DFT results

r2SCAN run on BaZnPF (P4/nmm), (100) surface, 4.2 Å film finished: electron affinity χ = 2.68 eV